{"compound": "AuCu2AsSe2S2", "space_group": "Cmm2", "method": "LDA", "remark": "doubtful: it includes the strain energy of another functional's geometry", "heat of formation [eV per atom]": -0.07}